Simulation summary

AgMg2InSe4 [No. 8], silver-on-magnesium antisite, 2a position (0.23, 0, 0.58), optimal growth conditions for forming this defect
functional: r2SCAN+rVV10 with HSE06 band edges
remark: further charges may be stable
formation energy at the VBM for charge state 0: 0.53 eV
formation energy at the VBM for charge state -1: 0.92 eV

(111) CrPSe3S surface [No. 12], Se termination above CrS
functional: r2SCAN+rVV10
Se surface-atom displacement along the outward normal, referenced to the slab center: -0.08 Å